| crystal | symmetry | method | result | experiment |
|---|---|---|---|---|
| Ca2ScGaO5 | Ima2 | r²SCAN | volumetric mass density 3.91 g/cm³; energy relative to competing phases 25 meV/atom; cohesive energy 5.89 eV atom⁻¹ | - |
| Ca8 Mn3 N8 | C2/m | r²SCAN | volumetric mass density 3.25 g/cm³; energy relative to competing phases 39 meV/atom; cohesive energy 4.39 eV atom⁻¹; density of states at the Fermi level 0.26 per eV per atom | - |
| CdZn3Te4 | I-42m | r2SCAN+rVV10 | volumetric mass density 5.74 g/cm³; energy relative to competing phases 6 meV/atom; cohesive energy 2.57 eV atom⁻¹ | - |
| κ-Hf9Mo4B | - | r²SCAN | volumetric mass density 12.41 g/cm³; energy relative to competing phases -6 meV/atom; cohesive energy 6.33 eV atom⁻¹; density of states at the Fermi level 0.57 per eV per atom | - |
| Ba1 Gd1 O3 | R-3c | r²SCAN | volumetric mass density 6.80 g/cm³; energy relative to competing phases 122 meV/atom; cohesive energy 5.86 eV atom⁻¹; density of states at the Fermi level 0.28 per eV per atom | - |
| N4 Sc3 Zr1 | Cmmm | r²SCAN | volumetric mass density 5.08 g/cm³; energy relative to competing phases -1 meV/atom; cohesive energy 6.78 eV atom⁻¹; density of states at the Fermi level 0.15 per eV per atom | - |
| fergusonite GdNbO4 | - | r2SCAN+rVV10 | volumetric mass density 6.93 g/cm³; energy relative to competing phases -117 meV/atom; cohesive energy 7.21 eV atom⁻¹ | - |
| FeB-type ZrGe | - | LDA | volumetric mass density 7.60 g/cm³; energy relative to competing phases -30 meV/atom; density of states at the Fermi level 0.18 per eV per atom | - |
| Ag3 In1 Li1 | P21/m | r²SCAN | volumetric mass density 8.41 g/cm³; energy relative to competing phases 4 meV/atom; cohesive energy 2.69 eV atom⁻¹; density of states at the Fermi level 0.27 per eV per atom | - |
| Ir1 Sm3 | Pnma | r²SCAN | volumetric mass density 9.37 g/cm³; energy relative to competing phases 0 meV/atom; density of states at the Fermi level 0.96 per eV per atom | - |
| Cu8CoAl15O32 | C2/m | r2SCAN+U | volumetric mass density 4.72 g/cm³; energy relative to competing phases 39 meV/atom | - |
| B4 C1 | Cm | r²SCAN | volumetric mass density 2.54 g/cm³; energy relative to competing phases -42 meV/atom; cohesive energy 6.60 eV atom⁻¹ | B4 C1 (R-3m): density = 2.52 g/cm³ (pore-free), cohesive energy = 3020 kJ/mol, or 6.26 eV per atom |